First-principles data

PBEsol gives Pbca-Hf₀.₅Zr₀.₅O₂ (antipolar orthorhombic polymorph) (Hf₁₆Zr₁₆O₆₄ SQS supercell, one configuration, matched to the polar phase's (001) plane at -3% biaxial strain, own lowest-energy orientation) (remark: not checked against measurements) a shortest pseudocubic lattice parameter of 4.883 Å, a pseudocubic lattice parameter bpc, with apc ≤ bpc ≤ cpc of 5.085 Å and a longest pseudocubic lattice constant of 5.276 Å.

ωB97X-D3(BJ) predicts that gaseous Al(NCO) (name: (isocyanato)aluminium) has a Hirshfeld charge on Al of 0.33 e and a Hirshfeld charge on the isocyanato ligand of -0.33 e.

ωB97M-V without VV10//ωB97X-D3(BJ) predicts that gaseous IrH(PF3) (name: hydrido(trifluorophosphine)iridium) (remark: not checked against measurements) has a mean electronic polarisability at zero frequency of 9.69 Å³.

HSE06 on r²SCAN geometries gives a Ga atom (bonded to 4 O; 3.77 Å from the defect) at an O vacancy (charge 0; the missing O was bonded to 3 Ga; nearest metals Ga at 1.5 Å, Ga at 1.6 Å, Ga at 2.2 Å, Ga at 3.4 Å and Ga at 3.5 Å) in amorphous Ga₂O₃ (a-Ga₂O₃) (remark: such values missed their lab check; a learned potential made the glass) a ⁷¹Ga QCC (C_Q) of 16.5 MHz.

PBEsol + Boltzmann transport gives Ni₅Al₃ (space group Cmmm) (with lattice parameters ordered a < b) (remark: the same calculation in r2SCAN missed its lab check) an electrical resistivity due to phonon scattering at 673 K, current along a of 28.4 uOhm cm, a ρph along the b axis at 673 K of 44.1 uOhm cm, a ρph along the c axis at 673 K of 27.6 uOhm cm and a directionally averaged electron-phonon resistivity at 673 K of 31.9 uOhm cm.

PBE0-D3(BJ) gives gaseous Mo(MeCp)(CO)2(NO) a shortest Mo-C distance, centre to ligand of 1.977 Å, a maximum Mo-C distance between the central atom and its ligands of 2.391 Å, a d(Mo-N), centre to ligand of 1.800 Å, an IAO atomic charge at the Mo center of 0.60 e and a Q_Bader of the central Mo of 1.43 e.

transition-state theory on optB88-vdW//r²SCAN+rVV10 gives the reaction MoO2Cl2 → MoO2Cl* + Cl* at a full inhibitor layer of acetylacetone (enol) (bound by Hacac → C5H7O2* + ½ H2; 2.7 per nm²) on bare (110) face of tungsten (1.48 nm² supercell, gas pressure 10 Pa) (remark: not checked against measurements; from a constrained structure, not a true saddle; the top may be a constrained point on the way into the layer; with estimated vibrations) a log10 k_fwd (k_fwd in s⁻¹, adsorbed reactant) at 400 °C of 5.3.

RPBE at r²SCAN's lattice gives the complex formed by H in an interstitial position and a Si-site vacancy in zinc-blende SiGe (space group F4̄3m) (an ordered alloy, charge +1, C3v symmetry, local vibrational mode: the 2nd highest of 2, a bend or wag of H across its bond to Ge, 2-fold degenerate) (remark: the cell may be too small) a harmonic frequency calculated in the 64-atom host supercell with one k-point of 527 cm⁻¹.

r2SCAN predicts that an In atom (bonded to 6 O; 3.64 Å from the defect) at interstitial H (charge -1; as H on metal; nearest metals In at 1.9 Å, In at 2.0 Å, In at 2.9 Å, In at 3.0 Å and In at 3.2 Å) in amorphous In₂O₃ (a-In₂O₃) (remark: not checked against measurements; a learned potential made the glass; usually not the lowest form at this charge; without the cell's charged background, about 0.2 eV higher per unit of positive charge; with the core hole its sign may differ) has an initial-state In 1s core-level shift (CLS) from the mean In binding energy in the defect-free film of -0.20 eV and a change in the atom's initial-state In 1s binding energy on introducing the defect of 0.00 eV.

scalar-relativistic r²SCAN gives a single gas-phase pair of neutral S and Cd atoms (lowest-energy electronic solution found) a highest occupied molecular orbital (HOMO) energy at r = 0.6 Å of -2.73 eV, a highest occupied molecular orbital (HOMO) energy at r = 0.7 Å of -4.26 eV, a highest occupied molecular orbital (HOMO) energy at r = 0.8 Å of -6.39 eV, a highest occupied molecular orbital (HOMO) energy at r = 0.9 Å of -7.00 eV, a highest occupied molecular orbital (HOMO) energy at r = 1 Å of -7.30 eV and a highest occupied molecular orbital (HOMO) energy at r = 1.1 Å of -7.04 eV.

LAK on r²SCAN geometries gives a Zn atom (bonded to 4 O at 1.91 to 2.04 Å) in amorphous phase of In-Ga-Zn-O with 4:2:3 cation stoichiometry (non-defective cell, melt-quench realization 2) (remark: such values missed their lab check; a learned potential made the glass) a ⁶⁷Zn NQCC (C_Q) of -19.3 MHz.

transition-state theory with Eckart tunneling on ωB97M-V//ωB97X-D3(BJ) predicts that the abstraction reaction GeCl₂ + SiH₃ → GeCl + SiH₃Cl in the gas phase (remark: overstated, as the saddle lies below the reactants) has a decadic logarithm of the reaction rate constant in cm³ per molecule per second at 100 °C in the high-pressure limit of -9.4, a decadic logarithm of the reaction rate constant in cm³ per molecule per second at 200 °C in the high-pressure limit of -9.9, a decadic logarithm of the reaction rate constant in cm³ per molecule per second at 300 °C in the high-pressure limit of -10.4 and a decadic logarithm of the reaction rate constant in cm³ per molecule per second at 400 °C in the high-pressure limit of -10.8.

r²SCAN-D4//ωB97X-D3(BJ) gives the gas-phase reaction Si(CH3)3(OCH3) + B(OH)(OSiH3)2 → Si(CH3)3(OB(OSiH3)2) + CH3OH (second reactant: a molecular model of boron's hydroxyl; surface modeled: silica) (remark: not checked against measurements) a ΔH‡(298 K) relative to separated reactants on the singlet surface of 101.2 kJ mol⁻¹.

r2SCAN predicts that an O atom (bonded to 3 Ga; to 1 In and 3 Ga without the defect; 3.89 Å from the defect) at interstitial H (charge -1; as a hydroxyl; nearest metals Ga at 2.3 Å, Ga at 2.5 Å, In at 2.7 Å, Ga at 2.9 Å and In at 3.1 Å) in amorphous ternary oxide containing indium and gallium in a mole ratio of 1 to 2 (remark: not checked against measurements; a learned potential made the glass; metals trap two of the electrons, and in HSE06 such forms are almost never as stable as charge +1; without the cell's charged background, about 0.2 eV higher per unit of positive charge; with the core hole its sign may differ) has an initial-state O 1s core-level shift (CLS) from the mean O binding energy in the defect-free film of -0.05 eV and a change in the atom's initial-state O 1s binding energy on introducing the defect of -0.24 eV.

r²SCAN+rVV10 predicts that the (001) surface of SnF₄ (1.65 nm² surface cell) has a HOMO level of the slab relative to vacuum of -11.32 eV and a slab EC relative to the vacuum level of -6.85 eV.

RPBE gives AlN (space group P6₃mc) (wurtzite, [21̄1̄0] tension at a fixed hydrostatic pressure of 4 GPa, other stress components relaxed, stress and strain relative to the hydrostatic state) (remark: not checked against measurements) an ideal strength in tension (first peak of the true stress vs. strain curve) of 32.3 GPa and an engineering strain at the peak of the tensile stress–strain curve of 16.2 %.

r²SCAN molecular dynamics gives one impact of a neutral 25 eV Cl atom on clean (1̄11) surface of monoclinic HfO₂ (incident along the normal, on a line that passes 0.80 Å from O 1.2 Å below the top and 1.59 Å from Hf 1.2 Å below the top, slab at 0 K, at the moment of the greatest force on the projectile) (remark: one trajectory, not a mean) a force felt by the impacting particle of 28.6 eV/Å, an instantaneous distance of the projectile from the nearest oxygen atom of 1.50 Å, a vertical distance of the projectile below the host's top atom (negative above it) of 0.39 Å and a projectile's kinetic energy of 7.26 eV.

LAK on r²SCAN geometries predicts that a Ga atom (bonded to 4 O; to 5 O without the defect; 2.26 Å from the defect) at an O vacancy (charge +2; the missing O was bonded to 2 In and 1 Ga; nearest metals In at 2.0 Å, In at 2.2 Å, Ga at 2.3 Å, In at 3.6 Å and Zn at 3.8 Å) in amorphous In-Ga-Zn oxide (In:Ga:Zn = 10:1:1) (remark: such values missed their lab check; a learned potential made the glass; includes a lasting rearrangement of the glass) has a ⁷¹Ga QCC (C_Q) of -13.1 MHz.

r²SCAN ΔSCF gives an added O atom (bonded to 1 Ti at 1.70 Å and 1 Si at 1.81 Å with an angle of 160°; 2.0 Å into the amorphous SiO2 from the electrode's outer plane) at interstitial O (2.0 Å into the amorphous SiO2 from the electrode's outer plane) in a stack of HfO₂/SiO₂ (both amorphous) between (001)-oriented TiN electrodes with O added at an areal density of 1.7 nm⁻² (remark: atoms' shifts narrowly missed their lab check; one small model of the interface; the shift's zero is unsure by a few tenths of an eV; includes this model's interface dipole) a ΔBE(O 1s) vs. the defect-free a-HfO₂ average at 3–5.5 Å from the metal of -1.77 eV.

PBE0-D3(BJ)//ωB97X-D3(BJ) predicts that the prereaction complex for the ligand exchange MoO₂I₂(g) + Al(CH₃)₂Cl(g) → MoO₂ClI(g) + Al(CH₃)₂I(g) (singlet state) (remark: not checked against measurements) has an enthalpy relative to the separated reactants at 298 K of -80.3 kJ mol⁻¹.

RPBE predicts that the complex formed by a single vacancy and substitutional Pt in Cu (in the lowest-energy configuration along its migration path) (remark: the same calculation in PBEsol missed its lab check) has a minimum principal component of the elastic dipole tensor (positive = expansive) of -0.3 eV, an intermediate principal elastic dipole component (sign convention: positive = expansive) of 0.1 eV and a maximum eigenvalue of the elastic dipole tensor Pij (positive = expansive) of 0.3 eV.

LAK on r²SCAN geometries gives an O atom (neighbours In at 2.07 Å (which has 6 O), In at 2.16 Å (4 O), In at 2.28 Å (6 O), In at 2.51 Å (6 O); 3.25 Å from the defect) at an O vacancy (charge +1; the missing O was bonded to 2 In and 1 Ga; nearest metals In at 1.9 Å, In at 2.0 Å, Ga at 2.8 Å, In at 3.2 Å and In at 4.0 Å) in amorphous phase of In-Ga-Zn-O with 4:1:1 cation stoichiometry (remark: not checked against measurements; a learned potential made the glass; it may ionize in a larger cell; this form is never the stable one in HSE06) a ¹⁷O Fermi contact term of -37.3 MHz, a ¹⁷O hyperfine tensor eigenvalue closest to zero of -29.6 MHz, a ¹⁷O hyperfine principal value (intermediate in magnitude) of -29.9 MHz and a largest-magnitude principal value of the ¹⁷O hyperfine tensor of -52.4 MHz.

HSE06 gives migration of the Mn interstitial in Si (path: the lowest for long-range travel, charge +1) (remark: the same calculation in r2SCAN missed its lab check) a volume of migration, defined as +∂Em/∂p of 5.8 Å³, a rate of change of the diffusion barrier with equibiaxial tensile strain in the (001) plane, lowest value over orientations of -51 meV/%, a strain derivative of the migration barrier for biaxial strain in the (001) plane (tensile positive), maximum over orientations of -42 meV/%, a minimum strain derivative of the migration barrier over orientations, uniaxial stress along [110] (tensile strain positive) of -42 meV/% and a max. dE_m/dε over orientations (uniaxial stress ∥ [110], tensile ε > 0) of 3 meV/%.

HSE06 gives an In-for-Cd substitution in zinc-blende CdS (remark: a further charge may be stable; this method missed its lab check) a maximum stable charge state, q_max of 1 e and a lowest charge state that is stable of 0.00 e.